Task: estimate the B3LYP-D4/C-PCM with 12 explicit outer waters result for [Ta(H₃SiO₄)(OH)₄(H₂O)] in water (octahedral, singlet, ligand bound by 1 O, protonated at O ×3; ligand, in any protonation state: silicate).
Answer: mean Ta–O_ligand bond distance 1.951 angstrom, average Ta–O(hydroxide) bond length 1.965 angstrom, ⟨r(Ta–OH2)⟩ 2.294 angstrom, number of H-bonds donated by the solute to the outer waters 8 and number of hydrogen bonds accepted from outer-sphere water molecules 6